Computed values

m-HfO₂ (011) slab in vacuum (P21/c, 3 cation layers), adsorbate-free / PBEsol on r²SCAN+rVV10 geometries (remark: not checked against measurements) / surface energy (mean of both faces) 1.74 J/m2 / energy relative to the bulk monoclinic (P21/c) phase 1350.4 meV per cation / magnitude of the difference between its faces' vacuum levels 0.60 eV